According to r²SCAN, SrCaCuGe$_{2}$Si (Fmmm) has a worst-axis ρ$_{0λ}$ of 114 ×10⁻¹⁶ Ω m².
According to r²SCAN, La$_{2}$MnGa$_{10}$ (I4/mmm) has a worst-axis ρ$_{0λ}$ of 40.7 ×10⁻¹⁶ Ω m² and a transport spin polarization P$_{t}$ of 1 %.
At the r²SCAN level, Fe$_{2}$CoIr$_{9}$ (P4/mmm) shows a worst-axis ρ$_{0λ}$ of 11.7 ×10⁻¹⁶ Ω m².
According to r²SCAN, Pd4Cu3Al2 (P-3m1) has a worst-axis ρ$_{0λ}$ of 30.2 ×10⁻¹⁶ Ω m².
According to r²SCAN, BaSrGa$_{2}$Si$_{2}$ (P6$_{3}$/mmc) has a worst-axis ρ$_{0λ}$ of 48.3 ×10⁻¹⁶ Ω m².
At the r²SCAN level, Nb3VMo4 (Pmmm) shows a worst-axis ρ$_{0λ}$ of 9.12 ×10⁻¹⁶ Ω m².
At the r²SCAN level, Mo$_{4}$Al (I4/m) shows a worst-axis ρ$_{0λ}$ of 14.1 ×10⁻¹⁶ Ω m².
According to r²SCAN, Ni6SiSe2 (I4mm) has a worst-axis ρ$_{0λ}$ of 113 ×10⁻¹⁶ Ω m² and a transport spin polarization P$_{t}$ of 8 %.
At the r²SCAN level, Rh$_{3}$Ir (P4/mmm) shows a worst-axis ρ$_{0λ}$ of 4.23 ×10⁻¹⁶ Ω m².
According to r²SCAN, LaYMgZn (P4mm) has a worst-axis ρ$_{0λ}$ of 25.5 ×10⁻¹⁶ Ω m² and a transport spin polarization P$_{t}$ of -21 %.
At the r²SCAN level, Y$_{8}$IrPd$_{2}$ (C2/m) shows a worst-axis ρ$_{0λ}$ of 35.5 ×10⁻¹⁶ Ω m² and a transport spin polarization P$_{t}$ of 5 %.
At the r²SCAN level, MoPd$_{12}$Sn$_{3}$ (P4/mmm) shows a worst-axis ρ$_{0λ}$ of 52.9 ×10⁻¹⁶ Ω m² and a transport spin polarization P$_{t}$ of 28 %.
At the r²SCAN level, Sc2Mn5AlB2 (P4/mbm) shows a worst-axis ρ$_{0λ}$ of 30.3 ×10⁻¹⁶ Ω m² and a transport spin polarization P$_{t}$ of 57 %.
At the r²SCAN level, HfTaPt$_{4}$ (C2/m) shows a worst-axis ρ$_{0λ}$ of 25.2 ×10⁻¹⁶ Ω m².
At the r²SCAN level, CaAuZn2Si (I4mm) shows a worst-axis ρ$_{0λ}$ of 16.9 ×10⁻¹⁶ Ω m².
According to r²SCAN, Y2Ni2Cu (C2/c) has a worst-axis ρ$_{0λ}$ of 27.8 ×10⁻¹⁶ Ω m².
At the r²SCAN level, Rh$_{5}$Zn$_{2}$GeB$_{2}$ (P4/mbm) shows a worst-axis ρ$_{0λ}$ of 36.1 ×10⁻¹⁶ Ω m².
According to r²SCAN, Pt$_{2}$AgGe$_{4}$ (C2/m) has a worst-axis ρ$_{0λ}$ of 26.4 ×10⁻¹⁶ Ω m².
According to r²SCAN, NbRhPt$_{14}$ (P4/mmm) has a worst-axis ρ$_{0λ}$ of 8.60 ×10⁻¹⁶ Ω m² and a transport spin polarization P$_{t}$ of -1 %.
According to r²SCAN, Os$_{3}$AlSi$_{2}$ (P4/mmm) has a worst-axis ρ$_{0λ}$ of 11.3 ×10⁻¹⁶ Ω m².
At the r²SCAN level, LaPtIn2 (Cmcm) shows a worst-axis ρ$_{0λ}$ of 21.9 ×10⁻¹⁶ Ω m².
According to r²SCAN, Rb$_{2}$USb$_{3}$O$_{12}$ (R-3m) has a worst-axis ρ$_{0λ}$ of 86.8 ×10⁻¹⁶ Ω m² and a transport spin polarization P$_{t}$ of -99 %.
According to r²SCAN, Zr$_{4}$CSb$_{2}$N (P-3m1) has a worst-axis ρ$_{0λ}$ of 27.7 ×10⁻¹⁶ Ω m².
At the r²SCAN level, PdAu$_{6}$Zn$_{8}$ (R-3) shows a worst-axis ρ$_{0λ}$ of 14.7 ×10⁻¹⁶ Ω m².
At the r²SCAN level, Tb$_{5}$Tl$_{3}$ (I4/mcm) shows a worst-axis ρ$_{0λ}$ of 69.3 ×10⁻¹⁶ Ω m² and a transport spin polarization P$_{t}$ of 8 %.
At the r²SCAN level, Ba$_{2}$AuZn$_{6}$Al (C2/m) shows a worst-axis ρ$_{0λ}$ of 35.2 ×10⁻¹⁶ Ω m².
At the r²SCAN level, VMn$_{2}$Rh (P4/mmm) shows a worst-axis ρ$_{0λ}$ of 14.2 ×10⁻¹⁶ Ω m² and a transport spin polarization P$_{t}$ of 49 %.
According to r²SCAN, SrAu2In2 (P4/nmm) has a worst-axis ρ$_{0λ}$ of 32.4 ×10⁻¹⁶ Ω m².
At the r²SCAN level, MoRh$_{6}$In (P4/mmm) shows a worst-axis ρ$_{0λ}$ of 17.9 ×10⁻¹⁶ Ω m².
According to r²SCAN, Y2IrIn8 (P4/mmm) has a worst-axis ρ$_{0λ}$ of 28.7 ×10⁻¹⁶ Ω m².
At the r²SCAN level, Y$_{3}$Cu$_{2}$Ge$_{3}$ (Cmcm) shows a worst-axis ρ$_{0λ}$ of 30.5 ×10⁻¹⁶ Ω m² and a transport spin polarization P$_{t}$ of 27 %.
At the r²SCAN level, LaNiRhSnAs (P4/nmm) shows a worst-axis ρ$_{0λ}$ of 17.2 ×10⁻¹⁶ Ω m².